Calculations on Fe at the Zr position (Fe_Zr) in antiferroelectric ZrPbO3 with r2SCAN meta-GGA yield a Bader charge of the Fe atom in charge state +3 of 1.94 e, a Bader charge of the Fe atom in charge state +1 of 1.95 e, a Bader charge of the Fe atom in charge state 0 of 1.91 e, a Bader charge of the Fe atom in charge state -1 of 1.85 e, a Bader charge of the Fe atom in charge state -2 of 1.44 e and a Bader charge of the Fe atom in charge state -3 of 1.15 e.
Calculations on Fe at the Pb position (Fe_Pb) in clausthalite (PbSe) with r2SCAN+rVV10 yield a Bader charge of the Fe atom in charge state +1 of 1.12 e and a Bader charge of the Fe atom in charge state 0 of 0.99 e.